Calculated properties

Calculations on hydroxylated bixbyite Y₂O₃ (111) slab, 3.1 bridging OH per nm², 1.0 OH per nm² replaced by Cl (1.94 nm² surface cell) with r2SCAN+rVV10 (remark: from a provisional projection) yield a mean ICOHP per Cl–Y bond, added Cl with 3 Y neighbours of -1.97 eV and a mean Cl-Y bond order (ICOBI) for added Cl bonded to 3 Y of 0.29.